Formula  Space group  Case  Theory  Remark  Result
the aqueous oxidation of the Si-Ge bond of Si(OH)3-GeH3 (a cluster model of SiGe) by H2O2  -  3 further explicit waters, etchant at 1 mol/L, an alternative to the lowest path found, multistep oxidation  r2SCAN-D4/SMD//B3LYP-D4  this method missed its lab check; ωB97M-V's barriers for Ge and SiGe are far above those from measured etch rates  activation free energy at 25 °C (largest rise from the reactants or any earlier minimum) 58.1 kJ mol⁻¹
(0001) face of ruthenium with one silicon atom incorporated substitutionally in its first atomic layer  -  -  rev-vdW-DF2  -  vertical offset of Si above the highest atoms of the clean substrate -0.04 angstrom; off-site relaxation distance of silicon 0.04 angstrom; nearest Si–Ru separation 2.58 angstrom; net Bader charge of Si 0.18 e; maximum host-atom displacement Δr_max 0.04 angstrom
PO on the mixed cobalt/silicon-terminated CoSi (100) surface  -  -  rev-vdW-DF2  -  shortest O–Si bond length between adsorbate and surface 1.72 angstrom; shortest O–Co bond length between adsorbate and surface 2.18 angstrom; shortest P–Co bond length between adsorbate and surface 2.21 angstrom; shortest P–Si bond length between adsorbate and surface 2.40 angstrom; intramolecular O–P bond length of the adsorbed species 1.82 angstrom
InGaZnO₄ (amorphous, low density, 5.53 g/cm³)  -  O atom (bonded to 3 In and 1 Zn; 3.10 Å from the defect) at an O vacancy (charge +2; the missing O was bonded to 1 In, 1 Ga and 2 Zn; nearest metals Ga at 2.4 Å, In at 2.5 Å, Zn at 2.5 Å, Zn at 2.8 Å and Ga at 3.2 Å)  r²SCAN  such values missed their lab check; a learned potential made the glass  nuclear quadrupole coupling constant C_Q of ¹⁷O 2.20 MHz; EFG tensor asymmetry 0.19
AlH(CH₃)₂Cl* dissociation to AlH(CH₃)₂* + Cl* on the CoAl(110) surface exposing both Al and Co  -  -  optB88-vdW//rev-vdW-DF2  the same calculation in rev-vdW-DF2 missed its lab check; no saddle, as the path falls straight to the products; further bonds break past the saddle; the top lies below the separated reactants or products  maximum energy along the proposed reaction path, relative to the adsorbed reactant -0.08 eV
gaseous Cu(dmap)2  -  dmap: 1-dimethylamino-2-propoxo  PBE0-D3(BJ)  -  Cu-L bond length (L bound through O) 1.863 angstrom; Cu-L bond length (L bound through N) 2.061 angstrom; intrinsic atomic orbital partial charge on the central copper 1.18 e; q(Cu) of the central atom from Bader analysis 1.10 e
reaction CrO₂Cl₂(g) → CrOCl₂(g) + O(g)  -  -  r2SCAN-D4//ωB97X-D3(BJ)  not checked against measurements; the double hybrid and the other functionals disagree  bond dissociation energy at 0 K 4.68 eV
interstitial O near the interface of amorphous HfO2 on amorphous In3GaZn2O8  -  5.9 Å into the amorphous HfO2 from interface 1, bonded to 2 Hf + 1 O at charge +2, bonded to 3 Hf at charge -2  r²SCAN  one site in one model; a metastable level in HSE06; the glass itself may hold the carrier; includes a wider rearrangement of the stack; the defect moves or rebonds away from this site; not converged with the cell's size; the same calculation in HSE06 missed its lab check  trap energy E_T − E_V for the +2/+1 transition, with respect to the a-In₃GaZn₂O₈ valence band 0.97 eV; trap energy E_T − E_V for the -1/-2 transition, with respect to the a-In₃GaZn₂O₈ valence band 0.29 eV
aqueous conversion of [Sc(OH)(H2O)5]²⁺ (octahedral, singlet) to [Sc(OH)(H2O)7]²⁺ (dodecahedral, singlet)  -  balanced by liquid water  LC-ωPBE-D3(BJ)/SMD//B3LYP-D4 with no outer waters  not checked against measurements  ΔG° at 25 °C 42.3 kJ mol⁻¹
C  Fd-3m  Ni migration by the interstitial mechanism, path: the lowest for long-range travel, charge 0  HSE06  the same calculation in r2SCAN missed its lab check  volume of migration, defined as +∂E_m/∂p -1.6 Å3; lowest slope of migration energy vs. tensile biaxial strain in the (001) plane among hop orientations 71 meV/%; maximum ∂E_m/∂ε_biax over orientations, (001) plane, tensile strain positive 90 meV/%; lower limit over orientations of the slope of hopping barrier versus tensile strain, uniaxial loading along [110] -118 meV/%; maximum strain derivative of the migration barrier over orientations, uniaxial stress along [110] (tensile strain positive) 189 meV/%
SiO₂/strained-Si₀.₇₅Ge₀.₂₅(001) (in-plane lattice constant of Si)  -  O atom (bonded to 2 Si at 1.62 to 1.63 Å with an angle of 145°; 2.6 Å from the defect's centre; 1.5 Å into the amorphous SiO2 from the interface) at an O vacancy with added F (charge +1; 1.8 Å into the amorphous SiO2 from the interface) in a stack  r2SCAN ΔSCF on HSE06 geometries  atoms' shifts narrowly missed their lab check; one small model of the interface; the alloy is an ordered stand-in  O 1s binding energy shift relative to the average inside the defect-free amorphous SiO₂ 0.10 eV
amorphous In-Ga-Zn oxide (In:Ga:Zn = 4:2:3)  -  O atom (bonded to 4 In; 3.72 Å from the defect) at interstitial H (charge -1; as a hydroxyl; nearest metals Ga at 2.4 Å, Zn at 2.5 Å, Ga at 2.8 Å, Ga at 2.9 Å and In at 3.0 Å)  r²SCAN  such values missed their lab check; a learned potential made the glass; it may ionize in a larger cell; metals trap two of the electrons, and in HSE06 such forms are almost never as stable as charge +1; includes a lasting rearrangement of the glass; the sign means little, as η is near 1  nuclear quadrupole coupling constant C_Q of ¹⁷O 1.78 MHz; EFG tensor asymmetry 0.94
P4mm BaTiO₃(001) slab between two SrO-terminated SrRuO₃(001) electrodes held at the same potential  -  21 cation planes thick, ending in TiO2, cubic perovskite SrRuO3 strained to fit the film, abrupt single-domain model, planes counted from the interface that the polarization points away from  r2SCAN+rVV10  not checked against measurements  g(E_F) for cation layer 19 0.0043 per eV per cation; g(E_F) for cation layer 20 0.0012 per eV per cation; g(E_F) for cation layer 21 0.068 per eV per cation
hexagonal La₂O₃  P-3m1  Sb_La, in the growth that favours it most, with chemical potentials relative to the elements of 0 eV for Sb and -4.91 eV for La  r2SCAN with HSE06 band edges  not checked against measurements  defect formation energy of the +2 charge state for E_F at the valence band edge -3.73 eV; defect formation energy of the +1 charge state for E_F at the valence band edge -0.79 eV; defect formation energy of the 0 charge state for E_F at the valence band edge 1.03 eV; formation energy with the Fermi level at midgap 1.03 eV
amorphous SiO₂ film surface with an areal OH density of 4.1/nm²  -  reaction O-[C5H15N2Si]* + MoO2Cl2 → O-MoOCl2(O[C5H15N2Si])* at a full inhibitor layer of tris(dimethylamino)(methyl)silane (bound by SiMe(NMe2)3 + H* → SiC5H15N2* + C2H7N; 1.4 per nm²), less one molecule per cell,, 1.45 nm² cell  r2SCAN+rVV10  one patch of a glass that a learned potential made; the slab has a lower form  shorter reacting Si-O distance at the transition state 1.88 angstrom; longer of the two Si-O distances involved in the reaction at the transition state 1.96 angstrom; d_TS(Mo–O), reacting atoms 2.27 angstrom
reaction SiFCH₃* → CH₃* + SiF* on Si-terminated IrSi(011) (axes b < a < c)  -  -  rev-vdW-DF2  -  breaking C-Si bond distance at the TS 2.19 angstrom; magnitude of the TS imaginary frequency with the slab atoms held fixed 212 1/cm; q_Bader(ads) at the TS 0.47 e; change in forward activation energy on including zero-point energy -0.05 eV